{"formula": "monoclinic As2Se3", "xc": "diffusion Monte Carlo on cohesion (with LDA's fixed nodes)", "cohesive energy by diffusion Monte Carlo [eV per atom]": 2.82, "experiment": "As2Se3 (phase not stated): cohesive energy 2.93 eV per atom (heats of formation)"}
{"formula": "orthorhombic PbGeF8", "sg": "Cmmm, No. 65", "xc": "diffusion Monte Carlo on cohesion (with LDA's fixed nodes)", "cohesive energy by diffusion Monte Carlo [eV per atom]": 3.71}
{"formula": "LiCaN", "sg": "Pnma", "xc": "diffusion Monte Carlo on cohesion (with LDA's fixed nodes)", "cohesive energy by diffusion Monte Carlo [eV per atom]": 3.50}
{"formula": "monoclinic AsSeI", "sg": "C2/m, No. 12", "xc": "diffusion Monte Carlo on cohesion (with LDA's fixed nodes)", "cohesive energy by diffusion Monte Carlo [eV per atom]": 2.34}
{"formula": "RbClO4", "sg": "Pnma", "xc": "diffusion Monte Carlo on cohesion (with LDA's fixed nodes)", "cohesive energy by diffusion Monte Carlo [eV per atom]": 2.82}
{"formula": "wurtzite-derived Mg2SbN3", "sg": "Cmc21", "xc": "diffusion Monte Carlo on cohesion (with LDA's fixed nodes)", "cohesive energy by diffusion Monte Carlo [eV per atom]": 3.99}
{"formula": "monoclinic MgP4", "sg": "P21/c, No. 14", "xc": "diffusion Monte Carlo on cohesion (with LDA's fixed nodes)", "cohesive energy by diffusion Monte Carlo [eV per atom]": 3.39}
{"formula": "NaBeSb", "sg": "P63/mmc", "xc": "diffusion Monte Carlo on cohesion (with LDA's fixed nodes)", "cohesive energy by diffusion Monte Carlo [eV per atom]": 2.62}
{"formula": "orthorhombic BPS4", "sg": "I222, No. 23", "xc": "diffusion Monte Carlo on cohesion (with LDA's fixed nodes)", "cohesive energy by diffusion Monte Carlo [eV per atom]": 3.86}
{"formula": "MgO", "sg": "Fm-3m", "xc": "diffusion Monte Carlo on cohesion (with LDA's fixed nodes)", "cohesive energy by diffusion Monte Carlo [eV per atom]": 5.13, "experiment": "cohesive energy 5.14 eV per atom"}
{"formula": "NaMg4As3", "sg": "R-3m", "xc": "diffusion Monte Carlo on cohesion (with LDA's fixed nodes)", "cohesive energy by diffusion Monte Carlo [eV per atom]": 2.76}
{"formula": "monoclinic Mg2Al2SbN5", "sg": "P21, No. 4", "xc": "diffusion Monte Carlo on cohesion (with LDA's fixed nodes)", "cohesive energy by diffusion Monte Carlo [eV per atom]": 4.71}
{"formula": "triclinic Ca(H2PO4)2·H2O", "sg": "P-1, No. 2", "xc": "diffusion Monte Carlo on cohesion (with LDA's fixed nodes)", "cohesive energy by diffusion Monte Carlo [eV per atom]": 4.56}
{"formula": "tetragonal LaO2H", "sg": "I4/mcm, No. 140", "xc": "diffusion Monte Carlo on cohesion (with LDA's fixed nodes)", "cohesive energy by diffusion Monte Carlo [eV per atom]": 5.63}
{"formula": "rhombohedral KAgF6", "sg": "R-3, No. 148", "xc": "diffusion Monte Carlo on cohesion (with LDA's fixed nodes)", "cohesive energy by diffusion Monte Carlo [eV per atom]": 2.22}
{"formula": "tetragonal Na4SrSI4", "sg": "P4/nmm, No. 129", "xc": "diffusion Monte Carlo on cohesion (with LDA's fixed nodes)", "cohesive energy by diffusion Monte Carlo [eV per atom]": 3.13}
{"formula": "orthorhombic ordered Ba0.5Sr0.5Be2As2", "sg": "Cmmm, No. 65", "xc": "diffusion Monte Carlo on cohesion (with LDA's fixed nodes)", "cohesive energy by diffusion Monte Carlo [eV per atom]": 3.57}
{"formula": "trigonal Sc2O2S", "sg": "P-3m1, No. 164", "xc": "diffusion Monte Carlo on cohesion (with LDA's fixed nodes)", "cohesive energy by diffusion Monte Carlo [eV per atom]": 6.59}
{"formula": "orthorhombic S2Br2", "sg": "Aea2, No. 41", "xc": "diffusion Monte Carlo on cohesion (with LDA's fixed nodes)", "cohesive energy by diffusion Monte Carlo [eV per atom]": 2.16}
{"formula": "Cs3SeF", "sg": "Pm-3m", "xc": "diffusion Monte Carlo on cohesion (with LDA's fixed nodes)", "cohesive energy by diffusion Monte Carlo [eV per atom]": 3.02}
{"formula": "KNaMg2F6", "sg": "Fm-3m", "xc": "diffusion Monte Carlo on cohesion (with LDA's fixed nodes)", "cohesive energy by diffusion Monte Carlo [eV per atom]": 4.56}
{"formula": "CaC2", "sg": "I4/mmm", "xc": "diffusion Monte Carlo on cohesion (with LDA's fixed nodes)", "cohesive energy by diffusion Monte Carlo [eV per atom]": 5.86}
{"formula": "monoclinic NaAgF4", "sg": "C2/m, No. 12", "xc": "diffusion Monte Carlo on cohesion (with LDA's fixed nodes)", "cohesive energy by diffusion Monte Carlo [eV per atom]": 2.94}
{"formula": "triclinic SiOCl2", "sg": "P-1, No. 2", "xc": "diffusion Monte Carlo on cohesion (with LDA's fixed nodes)", "cohesive energy by diffusion Monte Carlo [eV per atom]": 4.59}